the second transition state in the aqueous cleavage of the Al-P bond of AlCl2(H2O)-PH2 (a cluster model of AlP) by acid hydrolysis with H3O⁺, 3 further explicit waters, etchant at 1 mol/L, hydrolysis; at this point: Al-P breaks / ωB97M-V/SMD//B3LYP-D4 (remark: the vibrations don't confirm a saddle) / Al-P Wiberg bond order (bond to the leaving group) 0.19 / intrinsic atomic orbital charge on the central Al 1.18 e / intrinsic atomic orbital charge on the leaving P 0.11 e